{"formula": "HfO2 on (0001) GaN", "case": "Ga atom (bonded to 4 N at 1.94 to 1.98 Å; 2.0 Å from the defect's centre; 1.6 Å into the GaN from the interface at the N face (000-1) of GaN) at an N dangling bond (backed by three Ga) (charge 0; spin moment 1 μB; 1.2 Å into the GaN from the interface at the N face (000-1) of GaN) in a stack", "xc": "HSE06", "remark": "one small model of the interface", "net charge on Ga from ground-state IAO population analysis [e]": 0.78}